DFT results

tetragonal Y2IrSi2(1 0 0) in P4/mbm (d_slab = 9.7 Å) was studied in HISS+SOC, where its electron work function equals 3.4 eV.
Mg_{Co} in rhombohedral La2CoAlO6 in R-3 (1-in-4 replacement) was studied in r²SCAN+rVV10, where its net spin magnetic moment per cell equals 13 μB and its maximum local spin moment equals 3.127 μB.
P_{N} in orthorhombic Ti3ZnN in Cmcm (1-in-6 replacement) was studied in DFT-LDA, where its DOS within ~0.4 eV of EF equals 0.738 states/eV per atom.
Within GGA-PBEsol, hexagonal BaGaAl(11-20) in P-6m2 (d_slab = 13.3 Å) is found to have an electron work function of 3.2 eV.
Within HSE12s, Pb_{Sn} (site 1 of 3) in monoclinic Sn5HgSe6 in C2/m (1-in-15 replacement) is found to have a DOS within ~0.4 eV of EF of 0.157 states/eV per atom.
Ba3MgAg2 in P4/mmm was studied in HSEsol, where its DOS within ~0.4 eV of EF equals 0.779 states/eV per atom.
Neutral V_{C} (site 1 of 2) in monoclinic GeSiC in Cm (supercell size: 36 atoms, reference: pure elements) was studied in GGA-PBEsol, where its formation energy equals -0.5 eV.
tetragonal CuBO2(1 1 0) in I-42d (d_slab = 15.2 Å) was studied in GGA-PBEsol, where its CBM depth below vacuum equals 3.8 eV.
The (100) surface of YAgSe2 in P-421m (16.6 Å film) was studied in r²SCAN+rVV10, where its VBM depth below vacuum equals 6.1 eV.
Neutral S_{Al} in orthorhombic RbAlS2 in Ama2 (48 atoms per supercell) was studied in DFT-LDA, where its computed largest gap near EF equals 1.813 eV and its computed HOMO-LUMO gap equals 0.308 eV.
Within r²SCAN, TiAl3-type Pd3In in I4/mmm is found to have a DOS within ~0.4 eV of EF of 0.483 states/eV per atom.
Within r²SCAN, tetragonal AgCuAl(1 0 0) in I4mm (d_slab = 4.7 Å) is found to have a computed band gap of 0.0 eV.